Simulation summary

## tetragonal TlCu2Se2 (I4/mmm), cell and coordinates from the r²SCAN meta-GGA
LAK + Boltzmann transport with a constant mean free path results
remark: not checked against measurements
Δρ⊥/ρ0 (orbital, averaged over three axes, Bλ = 100 T·nm): 1.0 %
Δρ⊥/ρ0 (orbital, averaged over three axes, Bλ = 1000 T·nm): 39 %
orbital Δρ∥/ρ0 averaged over three axes at Bℓ = 100 T·nm: 0.64 %
orbital Δρ∥/ρ0 averaged over three axes at Bℓ = 1000 T·nm: 23 %

## amorphous HfO2 with 6.7 OH/nm², HfCl4 adsorbed on a full inhibitor layer of methanesulfonic acid (bound by MeSO3H + OH* → CH3SO3* + H2O; 4.2 per nm²), less one molecule per cell,, simulation cell cross-section 1.19 nm²
transition-state theory on HSE06-D3(BJ)//r2SCAN+rVV10 results
remark: not checked against measurements; one patch of a glass that a learned potential made; the reference layer relaxed to a lower form; with estimated vibrations
molecular desorption activation energy from the local Arrhenius slope at 250 °C: 1.30 eV
log10 of the first-order rate constant for molecular desorption in s⁻¹ at 150 °C: 2.1
log10 of the first-order rate constant for molecular desorption in s⁻¹ at 250 °C: 5.1
log10 of the first-order rate constant for molecular desorption in s⁻¹ at 350 °C: 7.1

## amorphous In-Ga-Zn oxide (In:Ga:Zn = 1:3:2), O atom (bonded to 2 In, 1 Ga and 1 Zn; 3.88 Å from the defect) at interstitial H (charge -1; as H on metal; nearest metals Zn at 1.6 Å, Ga at 2.2 Å, Zn at 2.7 Å, Ga at 2.9 Å and In at 3.0 Å)
r2SCAN meta-GGA results
remark: not checked against measurements; a learned potential made the glass; usually not the lowest form at this charge; without the cell's charged background, about 0.2 eV higher per unit of positive charge; with the core hole its sign may differ
O 1s binding energy shift without final-state effects, relative to the O average in the defect-free film: 0.42 eV
initial-state ΔBE(O 1s) vs. the same atom without the defect: 0.01 eV

## product complex for the gas-phase abstraction reaction InF3 + CH3 → InF2 + CH3F, spin doublet
r2SCAN-D4//ωB97X-D3(BJ) results
remark: not checked against measurements
enthalpy relative to the separated reactants at 298 K: -77.3 kJ/mol

## gaseous HfCl4(C2H4), name: tetrachloro(ethylene)hafnium
ωB97M-V//ωB97X-D3(BJ) results
C 2p weight in the excess-electron MO of the relaxed anion: 59 %
Hf 5d weight in the excess-electron MO of the relaxed anion: 22 %
Cl 3p weight in the excess-electron MO of the relaxed anion: 10 %
share of the attached electron's orbital in the relaxed anion not accounted for by the isolated atoms' occupied shells: 5 %
r.m.s. radius of the attached electron's orbital in the geometry-optimised anion: 1.9 Å

## HfSiO4 (I41/amd), Ge on Hf's site, charge -1, spin 1/2, about C2v symmetry, nucleus: Si with 4 O at 1.62 to 1.63 Å, 3.7 Å from the atom with the most spin, mean of 2 alike
HSE06 hybrid DFT results
remark: this charge is never the stable one
atomic spin population (Voronoi partitioning): 0.005 electrons
net s-electron spin within the atom's projector augmented-wave sphere: 0.001 electrons
p-projected spin magnetization within the atom's PAW sphere: 0.003 electrons
atomic d spin population ρd (PAW sphere): 0.002 electrons

## [Ni(H3SiO4)2(H2O)4] species in an aqueous medium, octahedral, triplet, ligand bound by 1 O and 1 OH, protonated at O ×5 and coordinated O; ligand, in any protonation state: silicate
B3LYP-D4/C-PCM with no outer waters results
O–H distance for the bond involving the most positive hydrogen atom: 0.971 Å
ZPE: 516.1 kJ/mol
Ni coordination number: 6

## cyclo[CH(SiI)CHCHCHCH]* → cyclo[CH(Si)CHCHCHCH]* + I* on Si-terminated PtSi(011) (b < a < c)
rev-vdW-DF2 results
remark: not checked against measurements
surface reaction energy ΔE, each adsorbate in its own cell: -0.21 eV

## reduced-density amorphous InGaZnO4 (ρ = 5.53 g cm⁻³), O atom (bonded to 1 In and 2 Ga; 2.55 Å from the defect) at an O vacancy (charge +2; the missing O was bonded to 2 Ga and 3 Zn; nearest metals Zn at 2.1 Å, Ga at 2.2 Å, Zn at 2.4 Å, Zn at 2.4 Å and Ga at 2.8 Å)
LAK on r2SCAN geometries results
remark: such values missed their lab check; a learned potential made the glass; includes a lasting rearrangement of the glass
¹⁷O quadrupole coupling constant (C_Q): 4.69 MHz

## gaseous GaH2F, name: fluorodihydridogallium
ωB97X-D3(BJ) results
vibrational wavenumber in the harmonic approximation (mode 1 out of 6, lowest first): 528 cm-1
vibrational wavenumber in the harmonic approximation (mode 2 out of 6, lowest first): 645 cm-1
vibrational wavenumber in the harmonic approximation (mode 3 out of 6, lowest first): 667 cm-1
vibrational wavenumber in the harmonic approximation (mode 4 out of 6, lowest first): 748 cm-1
vibrational wavenumber in the harmonic approximation (mode 5 out of 6, lowest first): 2059 cm-1
vibrational wavenumber in the harmonic approximation (mode 6 out of 6, lowest first): 2062 cm-1

## (111) surface of silicon with every outermost atom terminated by a single hydrogen atom, etch step (*Si)Si(OH)3 + HCl(g) → *SiH + SiCl(OH)3(g) (HCl breaking the last Si-Si back bond), supercell cross-section 1.15 nm²
r2SCAN+rVV10 results
equilibrium length of the product's new Si-H bond: 1.50 Å

## gas-phase dissociation GaMe(nBu) → Ga(nBu) + CH3
CCSD(T)//ωB97X-D3(BJ) results
remark: not checked against measurements
bond dissociation energy D_0: 1.42 eV